Q: What does HSE06//r2SCAN+rVV10 give for bare β-Si3N4(10-10) (remark: a thin slab's edges, which may be those of its other face)?
A: The absolute VBM position (vacuum level = 0) is -5.69 eV and the E_CBM (vs. vacuum) is -2.94 eV.

Q: What does r2SCAN+rVV10//PBE0-D3(BJ) give for the gas-phase reaction Ru(CO)4 → Ru(CO)3 + CO (remark: not checked against measurements)?
A: The ΔH_rxn at 298 K is 186.3 kJ/mol.

Q: What does DFT (r2SCAN) give for chlorine at the [1-10] tilt Σ11 (113) symmetric coincidence-site-lattice grain boundary in FCC Rh (substituting for Rh 1.6 Å from the boundary plane, one solute atom per 0.84 nm²) (remark: this method missed its lab check)?
A: The E_seg relative to a substitutional site in bulk Rh (negative if bound) is -0.35 eV.

Q: What does ωB97M-V//r2SCAN+rVV10 give for HexSH adsorbed on hydroxylated monoclinic ZrO2(-111), with 4.5 bridging OH per nm² (coverage 0.75 per nm², reacted: split into C6H13S (on Zr) and H (on O), 1 S-H bond opened) (remark: not checked against measurements; other products may be lower)?
A: The reactive adsorption energy from the gas (negative if exothermic) is -1.31 eV.

Task: estimate the RPBE ΔSCF on r2SCAN+rVV10 geometries result for a surface Mo atom (bonded to 10 Mo, and to C of the adsorbate; level with the adsorbate-free surface's top heavy atom; one of 2 alike) beside reacted GaEt3 (split into C4H10Ga (on Mo) and C2H5 (on Mo)) on bare Mo(110) slab (coverage 0.89 per nm²) (remark: its lab check passed, but had no case like this; other products may be lower).
Answer: Mo 3d5/2 XPS peak position on a Fermi-referenced binding-energy scale calibrated with one measured line 227.71 eV and Mo 3d5/2 BE shift from the substrate signal -0.18 eV

Q: What does DFT (r2SCAN) give for an O atom (of a hydroxyl; neighbours Ga at 1.88 Å (which has 4 O), Zn at 1.97 Å (4 O), Zn at 2.39 Å (5 O); H at 0.981 Å; 0.98 Å from the defect) at interstitial H (charge +1; as a hydroxyl; nearest metals Ga at 2.3 Å, Zn at 2.4 Å, Zn at 2.7 Å, Zn at 2.7 Å and Ga at 3.2 Å) in amorphous In-Ga-Zn oxide (In:Ga:Zn = 1:3:2) (remark: such values missed their lab check; a learned potential made the glass; the sign means little, as η is near 1)?
A: The nuclear quadrupole coupling constant C_Q of ¹⁷O is 5.46 MHz and the EFG asymmetry parameter η is 0.98.

Q: What does ωB97M-V/C-PCM//B3LYP-D4 with no outer waters give for the association equilibrium [MoO4]²⁻ + C3H4O4 ⇄ [MoO3(C3H2O4)(H2O)]²⁻ in aqueous medium (ligand, in any protonation state: malonate) (remark: not checked against measurements, and ωB97M-V/SMD's mean absolute error on binding constants is 8.1 log units)?
A: The logarithm of the equilibrium constant (log_10 K) at 25 °C is 7.4.

Q: What does CCSD(T)//ωB97X-D3(BJ) give for the gas-phase dissociative ionization e⁻ + SiH(NHMe) → SiH + NHMe⁺ (rearranged) + 2 e⁻ (remark: not checked against measurements)?
A: The thermochemical threshold at 0 K is 10.28 eV.

Task: estimate the r2SCAN+rVV10 result for the removal of one surface atom as HfF4(g) on initially bare amorphous HfO2, after replacing 10.0 O per nm² by 2 F each (1.20 nm² cell) (remark: not checked against measurements; a rebuilt layer, which a real surface needn't reach; an upper bound; one patch of a glass that a learned potential made; the slab may be too thin).
Answer: removal energy at the easiest site found, with any ligands taken from the surface 2.70 eV

Task: estimate the ωB97M-V//ωB97X-D3(BJ) result for gaseous TiCp2Me2 (name: bis(cyclopentadienyl)dimethyltitanium) (remark: not checked against measurements).
Answer: vertical ionisation energy (VIE) 8.33 eV, adiabatic IP 7.61 eV, electron affinity (vertical) 0.48 eV, AEA 0.87 eV and vertical detachment energy of the anion 0.93 eV

Task: estimate the DFT (r2SCAN) result for the Σ3 (55-1)/(117)[1-10] asymmetric tilt grain boundary in rock-salt TiN (remark: not checked against measurements; a lower structure may exist).
Answer: EGB 1.981 J m-2 and excess volume per unit area 0.49 Å

Task: estimate the r2SCAN+rVV10 result for the band of the antisymmetric Si-H stretch of SiH3 bonded to Ge (2 modes per cell) at the reacting site after the step SiH4(g) → SiH3* + H* (at two bonded surface atoms (bare Ge and bare Ge)) on otherwise H-covered Ge(110) (1.4 nm² cell) (remark: the product may have lower forms).
Answer: average length of the stretching bonds 1.483 Å and Cartesian interatomic force constant along the bond 16.8 eV/Å²